r2SCAN+rVV10 predicts that Pca21 HfO2(100) on Fm-3m TiC(100) (remark: an idealized interface; this method failed its lab check) has a reciprocal of the relaxed-ion interface capacitance per unit area of 0.6 m²/F and an added EOT (electronic + ionic response) of 0.2 Å.
r2SCAN+rVV10 gives WSi$_2$(110) (I4/mmm) with an YOF(01$\bar{1}$2) (R$\bar{3}$m) overlayer (remark: an idealized interface; this method failed its lab check) a reciprocal of the relaxed-ion interface capacitance per unit area of -0.8 m²/F and an added EOT (electronic + ionic response) of -0.3 Å.